crystal  space group  case  method  remark  result  experimental value
Al₅PAs₂Sb₂  Imm2  -  PBEsol  doubtful: it includes the strain energy of another functional's geometry  ΔHf -0.30 eV atom⁻¹  -
LiCaCrF₆  P3̄1c  +2.25% shear strain between [1-100] and [0001]  PBEsol  -  average nearest-neighbour interatomic distance 1.954 Å; shortest Li–X distance (X in the first shell) 2.003 Å; maximum first-shell bond length around lithium 2.031 Å  -
wurtzite aluminium antimonide  -  -  PBEsol  doubtful  mean electronic dielectric constant ε∞ 11.67  AlSb (cubic, F-43m): electronic permittivity 10.24
InAl₄Sb₅  R3m  -  PBE0  -  computed band gap 2.17 eV  -
Sn2S3Se  Cm  +0.75% biaxial strain in the (100) plane  PBE+D3(BJ)  -  volume per atom 23.5 Å^3/atom  -
NaV₈O₁₃  P1  -  PBE+U  -  magnetization M 0.04 μB/atom  -
ScAgSe2  P212121  -  r2SCAN  -  mh* (harmonic average over directions) 0.608 m0  -
SiGe  R3m  -  r2SCAN  -  conduction-band effective mass 0.27 m0  -